DFT results

Task: estimate the HSE06 result for substitutional mercury on the aluminum site in 2H-aluminium nitride (charge 0, spin 1/2, about C3v symmetry, nucleus: Al with 4 N at 1.89 to 1.90 Å, 2.78 Å from the atom with the most spin) (remark: the isotropic part lacks core polarization).
Answer: smallest-magnitude principal value of the ²⁷Al hyperfine tensor 3.26 MHz, ²⁷Al principal hyperfine constant A_ii (middle in magnitude) 3.26 MHz and largest-magnitude principal value of the ²⁷Al hyperfine tensor 4.24 MHz

Q: What does HSE06 give for hydrogen in an interstitial position complexed with substitutional zirconium on the aluminum site in sapphire (aluminum(III) oxide) (charge -2, spin 1, about C3 symmetry, nucleus: Al with 1 H at 1.61 Å and 6 O at 1.88 to 2.15 Å, 3.4 Å from the atom with the most spin) (remark: the isotropic part lacks core polarization)?
A: The smallest-magnitude principal value of the ²⁷Al hyperfine tensor is -5.48 MHz, the ²⁷Al principal hyperfine constant A_ii (middle in magnitude) is -5.48 MHz and the largest-magnitude principal value of the ²⁷Al hyperfine tensor is -5.70 MHz.

Q: What does HSE06 give for substitutional aluminum on the lanthanum site complexed with substitutional aluminum on the lanthanum site in A-lanthanum sesquioxide (charge +1, spin 1/2, about C1 symmetry, nucleus: Al with 4 O at 1.77 to 1.85 Å and 1 Al at 2.65 Å, part of the defect, 3.35 Å from the atom with the most spin) (remark: the isotropic part lacks core polarization)?
A: The smallest-magnitude principal value of the ²⁷Al hyperfine tensor is -0.78 MHz, the ²⁷Al principal hyperfine constant A_ii (middle in magnitude) is -2.15 MHz and the largest-magnitude principal value of the ²⁷Al hyperfine tensor is -2.37 MHz.